Computed values

As_Si at the WSi2(110)/Si(001) interface, 1.12×10¹⁴ per cm²; HSE06 (remark: a nearly equal site gives another shift; the reference site may not be converged; an idealized interface; the same calculation in r2SCAN failed its lab check); E_seg (from bulk Si) -0.85 eV; segregation energy E_seg from the WSi2 interior -1.42 eV; partition energy ΔE_part (WSi2 − Si) 0.57 eV
hexagonal BN(0001)/cubic CoSi2(111); r²SCAN+rVV10 (remark: this method missed its lab check); film's through-thickness static dielectric constant κ 3.25
orthorhombic SrSn(010) contact to InSe(0001) [P63/mmc]; r²SCAN+rVV10 with HSE06 band edges (remark: this method failed a lab check: a barrier's change between two metals on one substrate); Schottky barrier to the conduction band -0.27 eV; Schottky barrier to the valence band 1.40 eV
cubic K2O(110) deposited on hexagonal GaS(0001); r²SCAN+rVV10 with HSE06 band edges; valence band step from the substrate to the film 1.46 eV; conduction band step from the substrate to the film 2.39 eV
Fm-3m Pd(110) on P4/mbm Nb3Si2(110); r²SCAN+rVV10; interfacial work of separation 5.31 J/m^2; shortest interatomic distance across the interface 2.26 Å; contact potential difference V_CPD 0.26 eV
hexagonal Nb4AlC3(0001) contact to cubic RbF(100); r²SCAN+rVV10 with HSE06 band edges (remark: this method failed a lab check: a barrier's change between two metals on one substrate); Schottky barrier to the conduction band 1.09 eV; Schottky barrier to the valence band 6.65 eV
B substituting for Ge or Si at the Si/Si0.75Ge0.25(001) interface, 1.66×10¹⁴ per cm²; HSE06 (remark: the alloy is an ordered stand-in); segregation energy E_seg from the Si0.75Ge0.25 interior -0.01 eV; E_seg (from bulk Si) -0.11 eV; E(solute in Si) − E(solute in Si0.75Ge0.25) 0.10 eV
crystalline Ir–a-HfSiO4 interface, interfacial oxygen 7 nm⁻²; r²SCAN (remark: a learned potential made the glass; this method failed its lab check); effective workfunction Φ_eff 6.713 eV
ZrAg deposited on AlN(000-1); r²SCAN; interfacial energy 2.15 J/m^2
cubic PrN(100) deposited on cubic CaTe(100); r²SCAN+rVV10 with HSE06 band edges (remark: 4f levels left out); valence band step from the substrate to the film 0.98 eV; conduction band step from the substrate to the film -0.62 eV
amorphous Lu2O3 on SiGe; r²SCAN with hybrid band edges (remark: a learned potential made the glass; this method failed its lab check); conduction band step from the semiconductor to the insulator 2.129 eV; valence band step from the insulator to the semiconductor 2.485 eV
P63/mmc Ta2GaC(0001) on Cmcm ScSi(111); r²SCAN+rVV10; interfacial work of separation 3.96 J/m^2; shortest interatomic distance across the interface 2.57 Å; contact potential difference V_CPD 1.03 eV
P63/mmc Ti2AlC(0001) on I4/mcm SrS2(100); r²SCAN+rVV10 with HSE06 band edges (remark: this method failed a lab check: a barrier's change between two metals on one substrate); Schottky barrier to the conduction band 1.43 eV; Schottky barrier to the valence band 0.95 eV
Fm-3m TmN(100) on F-43m GaSb(110); r²SCAN+rVV10 with HSE06 band edges (remark: 4f levels left out); valence band step from the substrate to the film -1.21 eV; conduction band step from the substrate to the film -0.88 eV
Nb3Te on Si(111); r²SCAN with HSE06 band edges (remark: this method failed its lab check); Schottky barrier to the conduction band 0.66 eV; Schottky barrier to the valence band 0.46 eV
interface of Zn0.75Mg0.25O with ZnO, strained to GaN (10−10); HSE06+SOC (remark: this method failed a lab check: barrier for holes); valence band step from the second layer to the first layer -0.237 eV